First-principles data

Ta2N (P-31m, trigonal), O bound to the N vacancy, the lowest of the inequivalent N sites, O next to 6 Ta, including the vacancy's formation, O taken from H2O with release of H2, removed N referred to the pure element | r2SCAN+rVV10 on rescaled r2SCAN geometries (remark: not checked against measurements) | solution energy without ZPE correction 2.20 eV | ΔE_sol (with r2SCAN ZPE correction) 1.97 eV
ZB GaAs, Be atom occupying a Ga lattice site (BeGa), -1 charge state, 1 × 10²⁰ defects per cm³, excluding phonon scattering by free carriers | r2SCAN + T-matrix and Boltzmann transport (remark: this method missed its lab check on dopants that give free carriers) | lattice thermal conductivity at 300 K with defect scattering from the mass difference only 35.0 W m⁻¹ K⁻¹
gaseous PdCl, name: palladium monochloride | ωB97X-D3(BJ) | d(Pd–Cl) 2.244 Å
a shorted capacitor of polar (Pca21) Hf0.5Zr0.5O2 (111) between Ru(0001) electrodes, 6 cation planes thick, ordered alloy, hcp Ru strained to fit the film, abrupt single-domain model, polarization counted from cubic fluorite, with Nb in place of all the outermost cations and 1/2 O added for each outermost cation at its top interface, polarized away from the top interface, at the interface that the polarization points toward | r2SCAN+rVV10 (remark: not checked against measurements) | O(film)–Ru(electrode) contacts per unit interface area 6.6 per nm² | minimum d(O–Ru) across the interface (film O, electrode Ru) 2.04 Å | mean separation of film O and electrode Ru atoms in contact across the interface 2.09 Å | Zr(film)–Ru(electrode) contacts per unit interface area 17.7 per nm² | minimum d(Zr–Ru) across the interface (film Zr, electrode Ru) 2.93 Å | mean separation of film Zr and electrode Ru atoms in contact across the interface 3.39 Å
gaseous SiH3(tBu), name: (tert-butyl)silane | ωB97M-V//ωB97X-D3(BJ) (remark: not checked against measurements) | vertical ionization potential 9.95 eV | adiabatic IP 8.96 eV
two-atom system of uncharged O and Tl in free space, lowest-lying state found, measured from the free-atom dissociation limit | scalar-relativistic PBE0 (remark: not checked against measurements) | interaction energy at a separation of 0.2 Å 10151.3 eV | interaction energy at a separation of 0.25 Å 6305.6 eV | interaction energy at a separation of 0.3 Å 4077.9 eV | interaction energy at a separation of 0.35 Å 2744.9 eV | interaction energy at a separation of 0.4 Å 1921.5 eV | interaction energy at a separation of 0.45 Å 1384.0 eV
gaseous W(CO)5(OH2)⁻, doublet, in loosely held pieces, anion of: aquapentacarbonyltungsten | ωB97X-D3(BJ) | zero-point energy correction 1.703 eV
amorphous In-Ga-Zn-O (In:Ga:Zn = 1:1:2), O atom (bonded to 1 In, 1 Ga and 1 Zn; 2.68 Å from the defect) at an O vacancy holding one H (charge -1; as H on metal; the missing O was bonded to 1 Ga and 2 Zn; nearest metals Zn at 1.6 Å, Zn at 1.9 Å, Ga at 2.0 Å, Zn at 2.9 Å and Ga at 3.3 Å) | LAK on r2SCAN geometries (remark: such values missed their lab check; a learned potential made the glass; it may ionize in a larger cell; metals trap two of the electrons, and in HSE06 such forms are almost never as stable as charge +1) | ¹⁷O quadrupolar coupling constant C_Q 4.65 MHz
rutile phase of TiO2, (110) film clamped to the lattice of RhO2, space group Cmm2, the ideal rutile cell's axes a ≤ b | DFT (LDA) (remark: the same calculation in r2SCAN+rVV10 missed its lab check; the cell is polar, so this may be a frozen ferroelectric's response; r2SCAN+rVV10 missed a lab check of how strain shifts anatase's soft mode; undoped rutile TiO2 comes out much too soft) | soft phonon frequency for polarization along a 123 cm^-1 | b-axis soft-mode frequency 123 cm^-1 | soft-mode wavenumber along c 129 cm^-1 | fraction of the a-axis ionic permittivity due to the soft mode 0.66 | fractional soft-mode contribution to ε_ion along b 0.66 | relative weight of the soft mode in the phonon part of the permittivity (E ∥ c) 0.33
O vacancy in the vicinity of the a-InGa3Zn2O8/a-Al2O3 interface, z = 1.2 Å into a-Al2O3 (z = 0 at interface 2), bonding neighbors: 3 Al | DFT-HSE06 (remark: one site in one model) | net spin moment, q = 0 0.00 Bohr magnetons | nearest Al–Al spacing across the vacancy for q = 0 2.70 Å
the reaction SiClF* → SiF* + Cl* on Si-terminated C49-TiSi2(021) (axes a < c < b) | optB88-vdW//rev-vdW-DF2 (remark: not checked against measurements) | reaction energy relative to isolated adsorbed species, without coadsorbate interactions -0.48 eV
gaseous PtF5 | ωB97M-V//PBE0-D3(BJ) | ground-state spin multiplicity 2
In-Zn-O in the amorphous phase (In:Zn at. ratio 2:1), Zn atom (neighbours O at 1.91, 1.96, 2.04 and 2.06 Å; nearest metal In at 3.02 Å; 2.45 Å from the defect) at interstitial H (charge +1; as a hydroxyl; nearest metals Zn at 2.4 Å, Zn at 2.5 Å, In at 2.6 Å, In at 2.7 Å and In at 2.9 Å) | HSE06 on r2SCAN geometries (remark: such values missed their lab check; a learned potential made the glass; the sign means little, as η is near 1) | zinc-67 quadrupolar coupling C_Q -16.7 MHz | η (EFG) 0.95
gas-phase reaction Si(CH3)3(N(C(CH3)(NCH3))(CH3)) → CH3NC(CH3)NCH2 + SiH(CH3)3 | optB88-vdW//PBE0-D3(BJ) (remark: not checked against measurements) | 298 K enthalpy of reaction 164.4 kJ mol⁻¹
trimethylsilylated α-cristobalite SiO2(101) (2.4 OSiMe3/nm², 2.4 OH/nm²), Zr atom (bonded to 4 Cl, and to O of the surface) of intact adsorbed ZrCl4, 0.61 nm⁻² coverage | PBEsol ΔSCF on r2SCAN+rVV10 geometries (remark: its lab check passed, but had no case like this; one of several forms of this termination; its calibration, in a metal, may not carry over; less sure for a transition metal in a compound) | Zr 3d5/2 binding energy (referenced to the vacuum level of the adsorbate-free surface, calibrated to one measured line) 187.39 eV
gaseous ZrOF⁺, singlet, cation of: fluorooxozirconium | ωB97X-D3(BJ) | d(Zr–O) 1.682 Å | d(Zr–F) 1.865 Å | F–Zr–O angle 107 °
HfO2 on Si(001) with an interfacial SiO2 layer, O atom (bonded to 2 Si at 1.59 to 1.65 Å with an angle of 136°; 2.7 Å from the defect's centre; 0.6 Å into the amorphous SiO2 from the SiO2/HfO2 interface nearest the channel's upper face) at an O vacancy (charge 0; 2.7 Å into the amorphous SiO2 from the SiO2/HfO2 interface nearest the channel's upper face) in a stack | r2SCAN ΔSCF on HSE06 geometries (remark: atoms' shifts narrowly missed their lab check; one small model of the interface) | O 1s core-level shift (CLS) referenced to the mean binding energy within the a-SiO2 on the channel's upper side in the absence of the defect -0.20 eV
the gas-phase ion-pair formation e⁻ + ZnEt(vinyl) → ZnEt⁺ + C2H3⁻ + e⁻ | ωB97M-V//ωB97X-D3(BJ) (remark: not checked against measurements) | Eth (thermochemical, 0 K) 9.69 eV
gaseous MoCl2(NCMe)2⁺, quartet, cation of: bis(acetonitrile)dichloromolybdenum | ωB97M-V//ωB97X-D3(BJ) | electronic spin-state splitting E_doublet − E_quartet 0.32 eV
H-covered Si(001)-2×1, reaction SiHCl3(g) + H* → SiHCl2* + HCl(g) (exchange with a surface group; the two bonds swap partners) at a surface Ge atom next to Si, 2.36 nm² cell | rev-vdW-DF2//r2SCAN+rVV10 (remark: not checked against measurements) | ΔE_ads before reaction (negative if bound) -0.27 eV | reaction energy ΔE, separated reactants → separated products 0.37 eV | reaction energy from separated reactants to adsorbed products, before desorption 0.24 eV | ΔE_des of the gaseous product 0.14 eV
two-atom system of uncharged W and Tl in free space, CM-frame energies, classical scattering off the repulsive wall of the lowest electronic state found | scalar-relativistic PBE0 (remark: not checked against measurements) | momentum-transport cross section for collisions at 100 eV 5.91 Å² | momentum-transport cross section for collisions at 300 eV 3.85 Å² | momentum-transport cross section for collisions at 1000 eV 2.27 Å² | momentum-transport cross section for collisions at 3000 eV 1.33 Å²
reaction Si(SiH3)Cl(g) + e⁻ → Si(SiH3)⁻(g) + Cl(g) | r2SCAN-D4//ωB97X-D3(BJ) (remark: not checked against measurements) | Eth (thermochemical, 0 K) 2.33 eV
removal of N2 from gaseous W(CO)(N2) to leave W(CO) | B2GP-PLYP-D3(BJ)//ωB97X-D3(BJ) (remark: not checked against measurements; a ground state's spin is unsure) | bond dissociation energy (BDE) at 0 K 0.85 eV
gas-phase reaction Ba(dmap)2 → Ba(dmap) + dmap, dmap: 1-dimethylamino-2-propoxo | ωB97M-V//PBE0-D3(BJ) (remark: not checked against measurements) | ΔH_diss(298 K) of the bond 442.8 kJ mol⁻¹ | Gibbs free energy of reaction at 298 K and 1 bar 378 kJ mol⁻¹ | Gibbs free energy of reaction at 500 K and 1 bar 331 kJ mol⁻¹ | Gibbs free energy of reaction at 700 K and 1 bar 284 kJ mol⁻¹
clean (010) face of orthorhombic NiSi (Pnma, shortest axis b), O atom (in C5CrO5; bonded to C, and to Si of the surface) of reacted Cr(CO)6 (split into C5CrO5 (on Ni and Si) and CO (on Ni)), 0.89 nm⁻² coverage | r2SCAN on r2SCAN+rVV10 geometries (remark: the thin slab distorts; the surface is metastable, as it has a lower form; other products may be lower) | Bader charge on O in the ground state -1.37 e | Bader charge of O with the core hole (hole charge included) -0.86 e | increase in the adsorbate's Bader electron population with the core hole (an overestimate of the charge transfer) 0.69
Pd7Se2 (P2_1/c, monoclinic), r2SCAN-optimized geometry with lattice parameters b < a < c | PBEsol + Boltzmann transport with a constant mean free path (remark: not checked against measurements) | orbital magnetoresistance with the field perpendicular to the current (three-axis average, field × mean free path = 100 T nm) 3.9 % | orbital magnetoresistance with the field perpendicular to the current (three-axis average, field × mean free path = 1000 T nm) 81 % | longitudinal orbital magnetoresistance Δρ/ρ at Bℓ = 100 T nm, averaged over three axes 2.4 % | longitudinal orbital magnetoresistance Δρ/ρ at Bℓ = 1000 T nm, averaged over three axes 40 %
TiN(111), with a full layer of O in the places of the next N, and H on one O in three, trichloro(cyclopentadienyl)hafnium adsorbed, 0.93 nm² cell | transition-state theory on r2SCAN+rVV10 (remark: not checked against measurements) | Arrhenius activation energy Ea,des for desorption of the intact molecule, T = 250 °C 0.81 eV | log10 of the pre-exponential for desorption of the adsorbed molecule without reaction, in s⁻¹, at 250 °C 17.8 | log10(k_des/s⁻¹) for molecular desorption at 150 °C 8.1 | log10(k_des/s⁻¹) for molecular desorption at 250 °C 10.0 | log10(k_des/s⁻¹) for molecular desorption at 350 °C 11.2 | log10(k_des/s⁻¹) for molecular desorption at 450 °C 12.1
two-atom system of uncharged Na and Sc in free space, energetically most favorable electronic state identified | scalar-relativistic r2SCAN | energy of the HOMO with the atoms 1.5 Å apart -2.83 eV | energy of the HOMO with the atoms 1.6 Å apart -3.02 eV | energy of the HOMO with the atoms 1.8 Å apart -3.20 eV | energy of the HOMO with the atoms 2 Å apart -3.17 eV | energy of the HOMO with the atoms 2.2 Å apart -3.01 eV | energy of the HOMO with the atoms 2.4 Å apart -2.82 eV
TiSi (Pnma, orthorhombic), unsupported (100) film with a thickness of 0.65 nm, made, 8-atomic-layer slab, Ti-terminated on both sides, unrelaxed spacing of 0.86 Å to the subsurface Si layer | DFT-r2SCAN | optimized spacing between layers 1 and 2, counted from the top surface 0.286 Å | optimized spacing between layers 2 and 3, counted from the top surface 0.806 Å | optimized spacing between layers 3 and 4, counted from the top surface 0.826 Å
β-Ga2O3:H (C2/m) with [H] = 1.6×10²¹ cm⁻³ (2.78% of the O sites), periodic neutral impurity centers of Cs symmetry, first shell of 3 Ga with 1 in tetrahedral coordination, pristine r2SCAN lattice vectors, non-SOC calculation | LAK on r2SCAN geometries (remark: not checked against measurements; another form is close in energy, and other methods may prefer it) | doping-induced valence band edge shift (aligned at the host cores) -0.047 eV | unfolded weight at the valence band edge Ev 90 % | projection of the VBM state onto H 0.0 % | CBM shift upon doping, with host-core alignment 0.169 eV | CBM spectral weight 93 % | projection of the CBM state onto H 1.7 %
Ta (Im-3m, cubic), under uniaxial strain perpendicular to (100), in-plane lattice parameters fixed | DFT-r2SCAN (remark: past the first instability in r2SCAN) | strain energy at 57% tensile strain 1830.7 meV/atom | strain energy at 60% tensile strain 1950.2 meV/atom | strain energy at 63% tensile strain 2069.2 meV/atom | strain energy at 66% tensile strain 2187.8 meV/atom | strain energy at 69% tensile strain 2306.1 meV/atom
a 4-atom Pd cluster on bare GaN(10-10), unreacted with the surface | r2SCAN+rVV10 (remark: this method missed its lab check) | energy of the heaped or upright form less the flat-lying form 0.21 eV